Computed values

formula & case & method & remark & result \\
\hline
amorphous InGaZnO4 & O atom (bonded to 1 In, 2 Ga and 1 Zn at 1.90 to 2.25 Å), defect-free, quenched sample 3 & r2SCAN with semicore states & such values missed their lab check; a learned potential made the glass & quadrupole coupling C_Q of ¹⁷O 3.34 MHz \\
amorphous SiO2 with 4.1 OH per nm² & reaction OH* + Hthd → thd* + H2O (Hthd = 2,2,6,6-tetramethyl-3,5-heptanedione (enol)), 1.45 nm² cell, gas at 10 Pa & transition-state theory on rev-vdW-DF2//r2SCAN+rVV10 & this method missed its lab check on sticking probabilities; one patch of a glass that a learned potential made; the slab has a lower form & log10 of the net rate per site in s⁻¹, ignoring competing reactions (150 °C) -4.0; log10 of the net rate per site in s⁻¹, ignoring competing reactions (250 °C) -3.8; log10 of the net rate per site in s⁻¹, ignoring competing reactions (350 °C) -3.5; log10 of the net rate per site in s⁻¹, ignoring competing reactions (450 °C) -3.4 \\